First-principles data

Formula	Space group	Case	Functional	a-axis length [angstrom]	Cell parameter along the b axis [angstrom]	c-axis lattice parameter [angstrom]	⟨d$_{NN}$⟩ (dopant site, 3-fold coordination) [angstrom]	Relative change in volume per atom [%]
Bi4STe5	P1	Se substituting for Te (site 5 of 5), 1 in 15	r2SCAN+D3(BJ)	4.318	7.470	10.62	2.891	-1.254